Computed values

unpassivated (10-10) face of wurtzite ZnO, ordered monolayer of the thiol C12H23F3S (R-SH → RS* + H*, R = 12,12,12-trifluorododecyl, H* on a surface anion), surface density 3.98 molecules per nm², 2 in each cell
functional: optB88-vdW on rev-vdW-DF2 geometries
remark: not checked against measurements
reaction energy per molecule (from the uncoated surface and the gas, negative if favourable): -3.28 eV